Computed values

According to r2SCAN, the neutral oxygen interstitial in Co1 Pd2 Sc4 Zn1 (space group R-3m) (32-atom cell, chemical potentials of the pure elements) has an E_f of -3.79 eV.
According to PBEsol, Cu4Zr2TeS5 (space group Cm) has a volume per atom of 19.2 Å^3/atom.
At the PBEsol level, the neutral nitrogen interstitial in Co1 Ni2 Pt1 (space group I-4m2) (calculated in a cell of 32 atoms) shows a D(E) averaged from about 0.4 eV below to about 0.4 eV above EF of 1.264 states/eV per atom, a spin polarization near EF of -44.91 % and a maximum local spin moment of 1.817 μB.
At the vdW-DF-C09 level, Bi4 La2 Sb1 Y3 (space group Imm2) (remark: doubtful: it includes the strain energy of another functional's geometry) shows a mixing energy relative to La5Bi4Sb and Y5Bi4Sb in the Immm structure of 18.53 meV/atom.
At the PBEsol level, Ga1 Hf4 Si3 Ta4 (space group P2) shows a longitudinal wave velocity of the polycrystalline aggregate of 5.135 km s⁻¹, a shear sound speed (polycrystalline) of 3.059 km s⁻¹ and a Debye temperature from elastic constants of 391.7 K.
According to BEEF-vdW, Bi1 In2 Li1 Se2 (space group I-4m2) (remark: doubtful) has a D(E) averaged from about 0.4 eV below to about 0.4 eV above EF of 0.120 states/eV per atom.
According to vdW-DF-cx, δ-Pd2Al3 (space group P-3m1) has a D(E) averaged from about 0.4 eV below to about 0.4 eV above EF of 0.239 states/eV per atom.
According to r2SCAN, Ba2AuCuAs2 (space group P-6m2) has a lattice constant a of 4.472 Å and a lattice parameter c of 9.174 Å.
At the PET-OMat-S (machine-learned potential) level, Mg1 Rh2 Si2 Y1 (space group C2/m) shows a volume per atom of 17.0 Å^3/atom.
At the r2SCAN level, a copper-on-iridium substitution (next to 2 In and 10 Ir) in In1 Ir8 (space group I4/mmm) (1-in-24 replacement) shows a lattice constant a of 8.267 Å, a lattice parameter c of 3.887 Å, an average distance from the impurity site to the 12 nearest atoms of 2.760 Å and a volume change per atom of -0.375 %.
According to r2SCAN+rVV10, the (010) surface of InGa2P2Sb (space group Imm2) (10.3 Å film) has an electron affinity (EA) of 4.22 eV.
According to PBEsol, an yttrium-on-gadolinium substitution in Ag1 Gd1 Mg1 (space group P31m) (1-in-9 replacement) (remark: not the ground state) has a substitution energy of -0.07 eV.